Simulation summary

Task: estimate the r²SCAN with spin-orbit coupling result for ThAsS in P4/nmm (element: As).
Answer: field gradient Vzz at As -20.68 10²¹ V/m², asymmetry η of the gradient at As 0.00, quadrupole coupling of ⁷⁵As 155.5 MHz and quadrupole resonance frequency of ⁷⁵As 77.8 MHz

Task: estimate the DFT (r2SCAN) result for monoclinic CuGe₂As₃ in Cc.
Answer: field gradient Vzz at As -23.77 10²¹ V/m², asymmetry η of the gradient at As 0.51, quadrupole resonance frequency of ⁷⁵As 93.2 MHz and quadrupole coupling of ⁷⁵As 178.7 MHz